Calculated properties

Cd1 I6 Pb2 (space group P-31m, trigonal) by HSE12 -> calculated min. direct gap 3.552 eV
Al8 Nb3 (space group C2/m, monoclinic), (100) face, 9.2 Å film by r2SCAN meta-GGA -> vacuum work function 4.01 eV